Formula	Symmetry	Method	Remark	Normalized volume derivative of the magnetic moment, (V/M)(dM/dV)	Bulk modulus of elasticity [GPa]
FeRuIr₄	Pmmm	r2SCAN	-	1.06	321
SrCu₃O₄	P4/mmm	r2SCAN	-	0.03	71.2
CaTi4Te8	R-3m	r2SCAN+rVV10	-	0.63	29.5
Ca₃Fe₄Ge₄	I-43m	r2SCAN	-	0.83	75.4
Ca₆Al₂N	I4/mmm	r2SCAN	-	0.86	35.2
Ba5Al	P4/mmm	r2SCAN	-	0.03	11.2
Zr₄CoPdP₂	Pm	r2SCAN	-	5.13	151
CuCrIrO₆	P-31c	r2SCAN	-	0.74	122
GaCr₂Ti₂S₈	Imm2	r2SCAN	-	0.38	69.4
YMnIr	Imma	r2SCAN	-	0.91	126
EuNi4B	P6/mmm	r2SCAN	-	0.28	150
DyCo3Ga2	P6/mmm	r2SCAN	4f moments left out	1.46	133
TiCr₂Ni₉	P4/mmm	r2SCAN	-	1.91	199
CaMn₆AlGe₅	Cm	r2SCAN	-	1.17	68.0
Ni5Ir2Zn	Fmm2	r2SCAN	-	2.82	231
Fe₃Co	Cmmm	r2SCAN	-	0.54	185